According to PET-MAD-S 1.6 (machine-learned potential), Zr₂NbMo₃ (#166) (remark: without LO-TO splitting) has a top optical phonon of 302 cm⁻¹.
At the LMBJ level, CdSnZn₂O₄ (#25) shows a mean electron mass of 0.47 electron masses.
According to HSE06, TiCo₆Si₅ (#65) (P = 6 GPa) has a volume of 10.6 Å³ per atom.
At the HSE06 level, Ba2SiO4 (P21/m) (-3.6% biaxial strain in the (100) plane) (remark: doubtful: two programs disagree under PBEsol) shows a hole mass (harmonic mean over directions) of 5.354 m_e and an energy relative to the unstrained cell of 13.22 meV/atom.
At the r2SCAN level, PdInF₆ (#2) shows an energy of formation of -2.06 eV per atom.
According to optB88-vdW, carbon diselenide (CSe₂) (#136) (P = 1.5 GPa) (remark: without LO-TO splitting) has a top optical phonon of 1239 cm⁻¹.
According to HLE17, Ag₃SO₄F (#215) has a mean electron mass of 0.51 electron masses.
According to SevenNet-l3i5 (machine-learned potential), PdPt₄ (#12) has a volume of 15.6 Å³ per atom.
According to r2SCAN, ZrCrRh2 (Pmmm) has a density of states within about 0.4 eV of the Fermi level of 0.725 states/eV per atom and a largest spin moment on one atom of 3.468 μB.
At the HSE06 level, Sc₂CuAl₃ (#156) (remark: without LO-TO splitting) shows a top optical phonon of 389 cm⁻¹.
At the MS-PBEl level, In3AsSb2 (P-3m1) (P3m1 order with 17% unlike pairs) (remark: doubtful: it includes the strain energy of another functional's geometry) shows an energy relative to the P-3m1 order with 33% unlike pairs of 0.174 meV/atom.
At the HSE06 level, Pb2FeNbO6 (Fm-3m) (remark: not the ground state) shows a volume of 12.7 Å³ per atom.
At the PBEsol level, PdCdIn₄ (#123) shows a density of 7.886 g/cm³, a mean distance to the nearest neighbour of 2.797 Å, a lattice constant a of 4.567 Å, a lattice constant c of 6.846 Å and a mean distance from the Cd site to its 8 nearest neighbours of 2.944 Å.
At the CHGNet 0.3.0 (machine-learned potential) level, Cu₂VAlO₄ (#164) shows a bulk modulus of 137 GPa.
According to MACE-MPA-0 (machine-learned potential), Ti₂Ni₅ (#166) has a volume of 12.3 Å³ per atom.
At the PBEsol level, Nb4VB6 (Cmmm) shows an energy of formation of -0.81 eV per atom.